Computed values

formula	system	method	remark	result
gas-phase reaction CH3C(CH2)NCCH2 → CH2CCH2 + CH2CNH	-	CCSD(T)//PBE0-D3(BJ)	not checked against measurements	molar enthalpy of reaction at 298 K 136.9 kJ mol⁻¹
gas-phase reaction W(CH3)6 → W(CH3)5 + CH3	-	optB88-vdW//PBE0-D3(BJ)	-	molar enthalpy of reaction at 298 K 160.3 kJ mol⁻¹
gas-phase reaction Rh(acac)3 + H2O → Rh(OH)(acac)2 + Hacac	acac: acetylacetonato	r²SCAN-D4//PBE0-D3(BJ)	not checked against measurements	reaction enthalpy change, ΔH_rxn (298 K) 166.5 kJ mol⁻¹
metathesis reaction SiCl(CH3)3 + AlH3 → SiHCl(CH3)2 + AlH2(CH3) in the gas phase	-	PBE0-D3(BJ)//ωB97X-D3(BJ)	not checked against measurements	enthalpy change from reactants to products at 298 K 7.8 kJ mol⁻¹
gas-phase reaction WCl5 + SiF(OH)(OSiH3)2 → W(OSiF(OSiH3)2)Cl4 + HCl	second reactant: a molecular model of a silanol beside a fluoride; surface modeled: silica	PW6B95-D3(BJ)//ωB97X-D3(BJ)	not checked against measurements; strong spin-orbit coupling is left out	enthalpy change from reactants to products at 298 K -46.1 kJ mol⁻¹
the gas-phase reaction BMe2(NEt2) → BHMe2 + EtN=CHMe	-	PBE0-D3(BJ)	not checked against measurements	reaction enthalpy change, ΔH_rxn (298 K) 215.3 kJ mol⁻¹; entropy change of the reaction at 298 K and 1 bar 193 J/(mol K)
gas-phase reaction AlMeCl2 + NH3 → AlMeCl(NH2) + HCl	-	ωB97M(2)//PBE0-D3(BJ)	not checked against measurements	reaction enthalpy change, ΔH_rxn (298 K) 60.0 kJ mol⁻¹
the gas-phase silylation SiH2Cl2 + Si2Cl6 → SiH2ClSiCl3 + SiCl4	-	PBE0-D3(BJ)//ωB97X-D3(BJ)	not checked against measurements	enthalpy change from reactants to products at 298 K 7.1 kJ mol⁻¹